DFT results

formula; symmetry; system; functional; remark; result
MgScCu4; F-43m; -; LDA; -; density of states within about 0.2 eV of the Fermi energy 0.524 states/eV per atom
NbMoSi2C4; #156; at 4 GPa; optB88-vdW; -; density of states within about 0.2 eV of the Fermi energy 0.487 states/eV per atom
Ti2GeN; #194; -; r2SCAN; -; density of states within about 0.2 eV of the Fermi energy 0.501 states/eV per atom
AuF2; #64; -1% uniaxial strain along [001]; LDA (VWN); -; density of states within about 0.2 eV of the Fermi energy 0.487 states/eV per atom
YNiBi; P63/mmc; -; WC; doubtful: the k-mesh, or the interpolation on it, may be too coarse; density of states within about 0.2 eV of the Fermi energy 0.431 states/eV per atom
TaRh; #51; -; r2SCAN; -; "density of states within about 0.2 eV of the Fermi energy 0.827 states/eV per atom; average vF 4.539 10⁵ m/s"
rutile MoO2; -; -; vdW-DF; doubtful: the run may have ended in a false, metastable or unconverged electronic or spin state; "density of states within about 0.2 eV of the Fermi energy 1.315 states/eV per atom; largest on-site spin moment 0.000 Bohr magnetons"
NiAg2Cu3; #10; -; r2SCAN; -; density of states within about 0.2 eV of the Fermi energy 0.407 states/eV per atom
Ru5Ge; P-3m1; on the lattice of Fe5Ge; HSE06; -; density of states within about 0.2 eV of the Fermi energy 0.747 states/eV per atom
WC-type RuB; -; +1.2% biaxial strain in the (11-20) plane; LAK; -; "density of states within about 0.2 eV of the Fermi energy 0.276 states/eV per atom; average vF 6.702 10⁵ m/s; strain energy 5.981 meV per atom; average in-plane normal stress (+ tensile, − compressive) 7.690 GPa"
TiReSSe3; #156; -; rVV10; -; "density of states within about 0.2 eV of the Fermi energy 0.679 states/eV per atom; near-EF spin polarization 56.70 %; Hill-averaged shear modulus GH 12.63 GPa; Hill Young's modulus EH 34.35 GPa; elastic modulus C11 72.94 GPa; elastic modulus C12 55.32 GPa"
SrGaSi; I41md; -; r2SCAN; -; "density of states within about 0.2 eV of the Fermi energy 0.390 states/eV per atom; direction-averaged ωp 4.151 eV; in-plane Drude plasma frequency 4.272 eV; bare c-axis plasma frequency ωp,c 3.897 eV; bulk resistivity × MFP, directional mean 18.12 10⁻¹⁶ Ω m²; ρ0λ within the basal plane 17.25 10⁻¹⁶ Ω m²"